| Compound | Space group | System | Method | Remark | Resonant phonon-scattering frequency [THz] |
|---|---|---|---|---|---|
| rutile SnO2 | - | vacant O lattice site, neutral charge state | PBEsol (partly with r2SCAN force constants) + T-matrix | not checked against measurements; a lower structure may have been missed; this charge state may not be the stable one | 1.7 |
| 4H-SiC | - | molybdenum substituting for silicon, 4H polytype, quasicubic silicon site, +2 charge state | PBEsol (partly with r2SCAN force constants) + T-matrix | not checked against measurements; the defect's scattering is probably a little low; a weak resonance can come from the cell's size; from a small supercell, whose images affect the defect strongly | 4.4 |
| corundum (Al2O3) | - | fluorine substituting for oxygen, net charge -1, off-centre F in the optimised geometry, akin to an interstitial with an adjacent vacancy | r2SCAN + T-matrix | not checked against measurements; the defect's scattering is probably a little low; a weak resonance can come from the cell's size | 3.0 |
| Si | - | substitutional zinc dopant, neutral defect with 2 unpaired electrons | PBEsol (partly with r2SCAN force constants) + T-matrix | not checked against measurements; leaves out scattering by the defect's spin or reorientation; rough, as its electronic state depends on the k-points | 2.6 |
| AlAs | - | boron interstitial, in the q = +1 charge state | PBEsol (partly with r2SCAN force constants) + T-matrix | not checked against measurements; the defect's scattering is probably a little low; a weak resonance can come from the cell's size; from a small supercell, whose images affect the defect strongly; rough, as a distortion around the defect is nearly unstable; rough, as it relaxed to another structure than r2SCAN's; that move may be an artifact of one k-point | 1.1 |
| cubic BN | - | iron substituting for boron, in the q = +1 charge state | HSE06 (partly with r2SCAN force constants) + T-matrix | not checked against measurements; the defect's scattering is probably a little low; a weak resonance can come from the cell's size; from a small supercell, whose images affect the defect strongly | 8.0 |
| β-Ga2O3 | C2/m, No. 12 | zirconium substituting for gallium, octahedral Ga site, +1 charge state | PBEsol (partly with r2SCAN force constants) + T-matrix | not checked against measurements; the defect's scattering is probably a little low; a weak resonance can come from the cell's size | 2.6 |
| zinc-blende BP | F-43m | La on B's site, neutral, La relaxed off the site | r2SCAN + T-matrix | not checked against measurements; rough, as an atom is too loosely held to be harmonic | 1.1 |
| Ge | - | substitutional lithium dopant, defect charge -1, spin magnetic moment 2 μB | HSE06 (partly with r2SCAN force constants) + T-matrix | not checked against measurements; leaves out scattering by the defect's spin or reorientation; rough, as its electronic state depends on the k-points; rough, as an atom is too loosely held to be harmonic | 1.2 |
| InAs | - | scandium substituting for indium, neutral charge state | PBEsol (partly with r2SCAN force constants) + T-matrix | not checked against measurements; the host's gap nearly or wholly closes in this functional | 2.2 |
| C | Fd-3m | Pd on C's site, charge -1, 3 unpaired electrons | r2SCAN + T-matrix | not checked against measurements; leaves out scattering by the defect's spin or reorientation | 5.6 |
| argutite (GeO2) | - | hafnium substituting for germanium, neutral charge state | HSE06 (partly with r2SCAN force constants) + T-matrix | not checked against measurements | 2.1 |
| GaAs | - | hydrogen interstitial, in the q = -1 charge state | PBEsol (partly with r2SCAN force constants) + T-matrix | not checked against measurements; the defect's scattering is probably a little low; a weak resonance can come from the cell's size; from a small supercell, whose images affect the defect strongly | 1.4 |
| InP | - | titanium substituting for indium, in the q = +1 charge state | PBEsol (partly with r2SCAN force constants) + T-matrix | not checked against measurements; the defect's scattering is probably a little low; a weak resonance can come from the cell's size | 2.8 |
| wurtzite GaN | P63mc | Y on Ga's site, neutral | PBEsol (partly with r2SCAN force constants) + T-matrix | not checked against measurements; from a small supercell, whose images affect the defect strongly | 3.1 |
| β-Si3N4 | P63/m | Na on Si's site, charge -3 | r2SCAN + T-matrix | not checked against measurements; the defect's scattering is probably a little low; a weak resonance can come from the cell's size; this method makes the pure crystal's conductivity far too high | 4.0 |
| zinc-blende GaSb | F-43m | Al on Ga's site, neutral | r2SCAN + T-matrix | not checked against measurements | 2.6 |
| GaP | - | hafnium substituting for gallium, in the q = +1 charge state | PBEsol (partly with r2SCAN force constants) + T-matrix | not checked against measurements; the defect's scattering is probably a little low; a weak resonance can come from the cell's size; from a small supercell, whose images affect the defect strongly | 1.8 |
| AlN | - | vanadium substituting for aluminum, neutral defect with 2 unpaired electrons | HSE06 (partly with r2SCAN force constants) + T-matrix | not checked against measurements; leaves out scattering by the defect's spin or reorientation | 4.8 |
| zincblende Ge0.5Si0.5 | - | oxygen interstitial, ordered host, defect in charge state 0 | HSE06 (partly with r2SCAN force constants) + T-matrix | not checked against measurements; from a small supercell, whose images affect the defect strongly; the real, disordered material conducts heat much less well; rough, as an atom is too loosely held to be harmonic | 0.98 |
| MgO | Fm-3m | Sr on Mg's site, neutral | r2SCAN + T-matrix | not checked against measurements | 4.9 |
| cubic BAs | F-43m | Mg on B's site, charge -1 | r2SCAN + T-matrix | not checked against measurements | 3.2 |
| cubic AlP | - | hydrogen interstitial, in the q = +1 charge state | HSE06 (partly with r2SCAN force constants) + T-matrix | not checked against measurements; the defect's scattering is probably a little low; a weak resonance can come from the cell's size; rough, as an atom is too loosely held to be harmonic | 2.0 |